hexagonal LiClO4·3H2O [No. 186] by r2SCAN+rVV10 → switching barrier upper bound 298 meV/atom, polar well depth upper bound 298 meV/atom, ideal switching field upper bound 209 MV/cm, non-polar reference's energy above the crystal 298 meV/atom